Formula	Symmetry	Case	Method	Remark	Result
Ba2MgO6Ru	Fm-3m, No. 225	-	PBEsol+DMFT	not the ground state	largest lasting moment of a d shell in the paramagnet 1.335 μB; largest instantaneous moment of a d shell 2.055 μB
CuO8P2Sr2 (001)	C2/m, No. 12	6.3 Å thin film	PBEsol+DMFT	not the ground state	largest lasting moment of a d shell in the paramagnet 0.856 μB; largest instantaneous moment of a d shell 0.937 μB
BaMnN3	Cmcm	-	PBEsol+DMFT	-	largest lasting moment of a d shell in the paramagnet 0.312 μB; largest instantaneous moment of a d shell 1.930 μB; mass enhancement of the quasiparticles 1.309
MnNi5 (10-10)	P-62m, No. 189	3.7 Å thin film	PBEsol+DMFT	-	largest lasting moment of a d shell in the paramagnet 3.654 μB; largest instantaneous moment of a d shell 3.778 μB
CNNbTa	P3m1, No. 156	-	PBEsol+DMFT	-	largest lasting moment of a d shell in the paramagnet 0.115 μB; largest instantaneous moment of a d shell 1.631 μB
Fe3In	P63/mmc, No. 194	neutral Fe antisite on the In site, calculated in a cell of 24 atoms	PBEsol+DMFT	-	largest lasting moment of a d shell in the paramagnet 2.255 μB; largest instantaneous moment of a d shell 2.634 μB
B2 AlRh	Pm-3m, No. 221	Al-site Ru, Ru doping level: 12.5%	PBEsol+DMFT	-	largest lasting moment of a d shell in the paramagnet 1.260 μB; largest instantaneous moment of a d shell 1.872 μB
O7RuY3	C2221, No. 20	-	PBEsol+DMFT	not the ground state	largest lasting moment of a d shell in the paramagnet 2.410 μB; largest instantaneous moment of a d shell 2.716 μB
As2CoCr	Pmn21, No. 31	-	PBEsol+DMFT	-	largest lasting moment of a d shell in the paramagnet 2.528 μB; largest instantaneous moment of a d shell 2.965 μB
Mn2NRuZn	P4/mmm, No. 123	neutral N monovacancy, calculated in a cell of 40 atoms	PBEsol+DMFT	-	largest lasting moment of a d shell in the paramagnet 3.282 μB; largest instantaneous moment of a d shell 3.507 μB
HfS4Te2TiV	Cm, No. 8	-	PBEsol+DMFT	-	largest lasting moment of a d shell in the paramagnet 2.105 μB; largest instantaneous moment of a d shell 2.500 μB
C3NbTi2	P-3m1, No. 164	neutral C monovacancy (next to 3 Nb and 3 Ti), calculated in a cell of 24 atoms	PBEsol+DMFT	-	largest lasting moment of a d shell in the paramagnet 0.071 μB; largest instantaneous moment of a d shell 1.657 μB